Calculated properties

Na4MgTeO6 (No. 5), hydrogen interstitial (H_i), at the allowed chemical potentials that minimize its formation energy by r2SCAN with HSE06 band edges → energy of defect formation with the Fermi level at the gap centre 0.65 eV
α-trisilicon tetranitride, substitutional potassium impurity at the silicon site (K_Si), growth environment most conducive to this defect, lattice site 6c (0.08, 0.51, 0) by r2SCAN with HSE06 band edges (remark: further charges may be stable) → energy of defect formation with the Fermi level at the gap centre 5.95 eV
4H-carborundum, substitutional ruthenium impurity at the carbon site (Ru_C), Wyck. 2a, frac. coords. 0 0 0.19, most defect-favoring growth limit by r2SCAN with HSE06 band edges → energy of defect formation with the Fermi level at the gap centre 6.08 eV
cristobalite-type boron arsenate (No. 82), arsenic-on-boron antisite defect (As_B), at the allowed chemical potentials that minimize its formation energy by r2SCAN with HSE06 band edges (remark: further charges may be stable) → energy of defect formation with the Fermi level at the gap centre 2.10 eV